Computed values

Crystal	Symmetry	Theory	Energy of mixing ΔE_mix (reference states: ScAl3O6 and ScIn3O6, both in space group Cm) [meV/atom]
scandium aluminum indium oxide (ScAl2InO6)	Cm, monoclinic	PBEsol	34.80